Computed values

formula, system, method, remark, result
amorphous HfO2 with a surface OH density of 6.7 nm⁻², "those unreacted O-H bonds that were held in place (4 per cell) around the step O-HfCl3* + H2O → O-HfCl2(OH)* + HCl (earlier: HfCl4 binds at O-H and loses Cl as HCl), cell area 1.2 nm²", finite-field PBEsol, "not checked against measurements; one small patch, and a learned potential made the glass; each bond is taken as a local mode", "integrated molar absorption coefficient summed over their IR stretching bands (before the step, field normal to the surface) 97 km/mol"
α-cristobalite SiO2(101) with 4.9 single silanols per nm², "those unreacted O-H bonds that were held in place (3 per cell) around the step O-HfBr3* + H2O → O-HfBr2(OH)* + HBr (earlier: HfBr4 binds at O-H and loses Br as HBr), 1.6 nm² cell", finite-field PBEsol, not checked against measurements; the product may have lower forms; each bond is taken as a local mode, total IR intensity of their stretching modes after the reaction step (electric field normal to the surface) 298 km/mol